Simulation summary

hexagonal sodium antimonide (P6_3/mmc), -1% biaxial strain parallel to (0001); DFT-LDA; calculated band gap 0.5 eV [experiment: unstrained Na3Sb (α, P63/mmc): band gap 1.1 eV]